First-principles data

Crystal	Space group	System	measured	Theory	Remark	Result
Ir	Fm3̄m, cubic	Mn_Ir at the unstable stacking fault along the 1/6[112̄] slip path on (111)	-	PBEsol on r²SCAN geometries	not checked against measurements; this method finds another magnetic state	E_seg at the site nearest the fault plane, negative for binding -0.023 eV
isolated neutral Fe–Mo diatomic system	-	lowest electronic state found, relative to the separate atoms	-	scalar-relativistic r²SCAN	not checked against measurements	interaction energy at a separation of 0.6 Å 978.8 eV; interaction energy at a separation of 0.7 Å 528.5 eV; interaction energy at a separation of 0.8 Å 291.3 eV; interaction energy at a separation of 0.9 Å 166.2 eV; interaction energy at a separation of 1 Å 96.91 eV; interaction energy at a separation of 1.1 Å 56.31 eV
HfO₂:Ti (Pca2₁, Ti on 6.25% of cation sites)	-	(001) film at -2% biaxial strain, one quasi-random Hf30Ti2O64 cell, lowest unconstrained path found for polarization reversal in 32 formula units	-	r²SCAN+rVV10	not checked against measurements; the path passes a structure below both polar states	ferroelectric switching barrier 31.9 meV per formula unit
isolated neutral Mo–Sn diatomic system	-	lowest electronic state found, head-on collision, by centre-of-mass energy	-	scalar-relativistic Hartree-Fock	not checked against measurements	apsis of the collision at 1000 eV 0.704 Å; apsis of the collision at 3000 eV 0.502 Å
InN	-	Ga(In)	-	HSE06 hybrid DFT	this method missed its lab check	only stable charge state q 0.00 e
aqueous-phase reaction of HF, aided by H₃O⁺, with the silicon nitride model compound SiF₃-NHSiH₃ to break the Si–N bond	-	3 further explicit waters, etchant at 1 mol/L, its parts already together, associative path	-	r²SCAN-D4/SMD//B3LYP-D4	this method missed its lab check; the change with temperature is unreliable; rough, as its top isn't a saddle; ωB97M-V's Si-N barriers are far below those from measured etch rates	common logarithm of the transition-state theory (TST) rate per bond per second with 1 molar pre-associated etchant at 80 °C 5.1
H₂ adsorbed on Ru(0001) already carrying 5.9 I adatoms per square nanometre	-	1.02 nm² cell	-	optB88-vdW//rev-vdW-DF2	the same calculation in rev-vdW-DF2 missed its lab check on clean surfaces	adsorption energy E_ads (negative = bound) -0.43 eV
H-terminated Si(111) (one H per top Si atom) with 2.6 H per nm² replaced by F	-	1.15 nm² cell	-	r²SCAN+rVV10	this method missed its lab check on level shifts	shift of the vacuum level from the unmodified surface, relative to the potential deep in the slab 0.62 eV
Hf₀.₅Zr₀.₅O₂, tetragonal, S.G. P42/nmc, 6.25% of cation sites occupied by Ge	-	stress-free, one quasi-random Hf15Zr15Ge2O64 cell	-	r2SCAN meta-GGA	not checked against measurements	shortest pseudocubic lattice parameter 5.064 Å; second-longest pseudocubic lattice parameter 5.068 Å; longest pseudocubic axis 5.228 Å
N-decorated O vacancy near the interface of amorphous HfO₂ on amorphous InGaZn₄O₇	-	6.7 Å into the amorphous InGaZn4O7 from interface 1	-	HSE06 hybrid DFT	one site in one model; this method missed its lab check	Fermi-contact term A_iso for N-14, atom of highest spin density, q = +2 32.5 MHz
wurtzite Al₀.₈₃Sc₀.₁₇N with 2.08% La on the cation sublattice	-	stress-free, one quasi-random Al39Sc8LaN48 cell, single domain	-	r2SCAN meta-GGA	the same calculation in r2SCAN+rVV10 missed its lab check	d33 10.1 pm/V; d31 -3.9 pm/V; d15 -3.4 pm/V; thin-film piezoelectric coefficient d33,f along c, substrate-clamped 6.70 pm/V
(321) Mo surface	Im3̄m, cubic	-	work function = 4.14 eV ((321) face, relative to emitter average, field emission)	RPBE//rev-vdW-DF2	not checked against measurements	E_vac − EF 4.05 eV
gas-phase reaction Al(CH3)3 + Si(OCH3)(OSiH3)3 → Al(OSi(OSiH3)3)(CH3)2 + C2H6	-	second reactant: a molecular model of a methoxy group; surface modeled: silica	-	PW6B95-D3(BJ)//ωB97X-D3(BJ)	not checked against measurements; the new group bends back onto the metal, which a surface may not allow	ΔHr(T = 298 K) -227.9 kJ/mol
dried amorphous SiO2, with strained, exposed Si and 1.4 free OH per nm²	-	Mo atom (in C6H18MoN3; bonded to 3 N, and to 3 O of the surface) of reacted Mo(NMe2)4 (split into C6H18MoN3 (on O) and C2H6N (on Si)), coverage 0.69 per nm²	-	r²SCAN on r²SCAN+rVV10 geometries	one small patch, and a learned potential made the glass; the surface is metastable, as it has a lower form; other products may be lower	Bader effective charge of molybdenum in the ground state 1.86 e; Bader atomic charge q(Mo) in the core-hole final state, hole charge counted 1.66 e; screening electrons gained by the adsorbate with the core hole (Bader count, which overstates charge transfer) 0.25
a Si dangling bond (backed by three O) near the interface of SiO2 on Si(001) under 1.5% biaxial tension	-	3.6 Å into the amorphous SiO2 from interface 2, total charge 0, reaction: Si• + H2 → Si-H + H	-	r²SCAN + transition-state theory with a kT/h prefactor	one path at one site in one model; the same calculation in HSE06 missed its lab check	log10(kf/s⁻¹) with zero-point energy correction at 125 °C 8.5; log10(kf/s⁻¹) with zero-point energy correction at 400 °C 10.5
reaction SiF* + H* → HF* + Si* on Ni/Si-terminated NiSi(010) (axes b < a < c)	-	-	-	optB88-vdW//rev-vdW-DF2	not checked against measurements	reaction energy with each species adsorbed separately 1.92 eV
amorphous InGaZnO₄ (a-InGaZnO₄)	-	Ga atom (bonded to 6 O; to 5 O without the defect; 2.63 Å from the defect) at interstitial H (charge -1; as a hydroxyl; nearest metals Zn at 2.5 Å, Ga at 2.6 Å, Ga at 2.6 Å, Zn at 2.7 Å and In at 3.0 Å)	-	r2SCAN meta-GGA	not checked against measurements; a learned potential made the glass; it may ionize in a larger cell; metals trap two of the electrons, and in HSE06 such forms are almost never as stable as charge +1; includes a lasting rearrangement of the glass; without the cell's charged background, about 0.2 eV higher per unit of positive charge; with the core hole its sign may differ	Ga 1s XPS binding energy shift (initial-state approximation) referenced to the mean of all Ga sites in the defect-free film -0.27 eV; initial-state Ga 1s core-level shift (CLS) from the same atom's binding energy in the pristine structure -0.15 eV
gaseous ReO3H	-	name: hydridotrioxorhenium	-	B2GP-PLYP-D3(BJ)//ωB97X-D3(BJ)	not checked against measurements; spin-contaminated	vertical ionization energy 12.84 eV
one boron atom introduced into the amorphous Ta₂N structure	-	mean over cells, no tunneling	-	PBEsol + harmonic transition-state theory on rescaled r²SCAN geometries and vibrations	not checked against measurements; an unconverged hop may be higher; for H in metallic glasses such barriers are mostly above the measured ones; a learned potential made the glass; may be off by several orders of magnitude	diffusion coefficient at 25 °C as log₁₀(D/(m²/s)) -56.4; diffusion coefficient at 100 °C as log₁₀(D/(m²/s)) -46.4; diffusion coefficient at 400 °C as log₁₀(D/(m²/s)) -28.6
gaseous AlCl(OMe)⁺	-	singlet, cation of: chloro(methoxo)aluminium	-	ωB97X-D3(BJ)	-	charge on the Al atom from Hirshfeld population analysis (HPA) 1.05 e; charge on the Cl atom from Hirshfeld population analysis (HPA) 0.00 e; methoxo ligand charge (Hirshfeld) -0.05 e
aqueous-phase reaction of HF, aided by H₃O⁺, with the silicon nitride model compound Si(OH)₃-N(SiH₃)₂ to break the Si–N bond	-	3 further explicit waters, etchant at 1 mol/L, its parts already together, associative path	-	ωB97M-V/SMD//B3LYP-D4	this method missed its lab check; the change with temperature is unreliable; ωB97M-V's Si-N barriers are far below those from measured etch rates	Gibbs free energy barrier at 80 °C (largest rise from the reactants or any preceding minimum) 64.0 kJ/mol; common logarithm of the transition-state theory (TST) rate per bond per second with 1 molar pre-associated etchant at 80 °C 3.4
bare rutile TiO2(110)	-	Hf atom (in Cl3Hf; bonded to 3 Cl, and to 3 O of the surface) of the adsorbed product of the step HfCl4 → HfCl3* + Cl*, coverage 0.87 per nm²	-	HSE06 ΔSCF on r²SCAN+rVV10 geometries	its lab check passed, but had no case like this; its calibration, in a metal, may not carry over; the product may have lower forms; less sure for a transition metal in a compound	Hf 4f7/2 XPS peak position on a binding-energy scale zeroed at the adsorbate-free surface's vacuum level and calibrated with one measured line 22.61 eV
alpha-Al₂O₃	-	Cr(Al), net spin 3 μB at charge 0 and 4 μB at charge -1	-	HISS	the carrier changes its orbital on the way; such barriers missed their lab check, and real ones can be far lower	Marcus activation energy for electron capture by the defect in charge state 0 0.27 eV
isolated Cu adatom at the A-type step (square microfacet) of Al(111)	-	-	-	transition-state theory on r²SCAN+rVV10	this method missed its lab check on barriers	hopping rate per path for step descent at 25 °C 2.4e+06 s⁻¹; hopping rate per path for step descent at 100 °C 4.1e+07 s⁻¹; hopping rate per path for step descent at 250 °C 1e+09 s⁻¹; hopping rate per path for step descent at 400 °C 6.1e+09 s⁻¹